First-principles data

## Cd3ZnSe2Te2 (P3m1)
r2SCAN meta-GGA results
a: 4.398 angstrom
cell length c: 14.52 angstrom

## HfCrCN (Cm, No. 8)
DFT (PBE) results
a: 5.423 angstrom
b-axis lattice constant: 3.173 angstrom
cell length c: 5.277 angstrom